## InP(110) (F-43m)/Ca2SnO4(010) (Pbam)
r²SCAN+rVV10 results
interfacial work of separation: 1.55 J m⁻²
shortest interatomic distance across the interface: 2.14 Å
potential step due to the interface dipole: -0.183 eV

## BeO(0001)B (P6_3mc)/MgO2H2(0001) (P-3m1), fit 2
r²SCAN+rVV10 results
interfacial work of separation: 1.70 J m⁻²
shortest interatomic distance across the interface: 1.00 Å
potential step due to the interface dipole: 3.31 eV

## Nb2AlC(0001) (P6_3/mmc)/CaSnF6(01-12) (R-3)
r²SCAN+rVV10 results
remark: this method failed a lab check: work of separation
interfacial work of separation: 2.62 J m⁻²

## KF(100) (Fm-3m)/MgIn2S4(100) (Fd-3m)
r²SCAN+rVV10 results
interfacial work of separation: 0.268 J m⁻²
shortest interatomic distance across the interface: 2.19 Å
potential step due to the interface dipole: -2.15 eV